We ran G0W0 from r2SCAN, before the exciton on Tl$_4$Si$_5$O$_{12}$ in C2/c, No. 15 and found that its theoretical E$_g$ (G0W0, no excitonic correction) is 5.41 eV.
We ran G0W0 from r2SCAN, before the exciton on Li2BeSiO4 in Pc and found that its theoretical E$_g$ (G0W0, no excitonic correction) is 9.76 eV.